First-principles data

HoPt3 [Pm-3m, no. 221]
functional: r2SCAN meta-GGA
formation energy from the elements: -1.14 eV/atom

TiCuAu2 [Pmmn]
functional: r2SCAN meta-GGA
formation energy from the elements: -0.31 eV/atom

ZnPtAsO6 [P-31c, no. 163]
functional: r2SCAN meta-GGA
formation energy from the elements: -1.05 eV/atom

ZnV2O6 [P-31m]
functional: r2SCAN meta-GGA
formation energy from the elements: -2.24 eV/atom

Mn2Rh5GeB2 [P4/mbm, no. 127]
functional: r2SCAN meta-GGA
formation energy from the elements: -0.58 eV/atom

V6AlSb [Amm2]
functional: r2SCAN meta-GGA
formation energy from the elements: -0.18 eV/atom

C32H30O8S2 [P-1, no. 2]
functional: r2SCAN+rVV10
formation energy from the elements: -0.27 eV/atom

Zr2TiPtN [P4/mmm]
functional: r2SCAN meta-GGA
formation energy from the elements: -1.27 eV/atom

Rb4ZrS4 [P42/nmc, no. 137]
functional: r2SCAN+rVV10
formation energy from the elements: -1.59 eV/atom

LiWSb2O8 [Cmmm, no. 65]
functional: r2SCAN+U
formation energy from the elements: -1.85 eV/atom

Rb2NaCmF6 [I4/m, no. 87]
functional: r2SCAN meta-GGA
formation energy from the elements: -3.44 eV/atom

Nb5V2 [I4/mmm]
functional: r2SCAN meta-GGA
formation energy from the elements: 0.03 eV/atom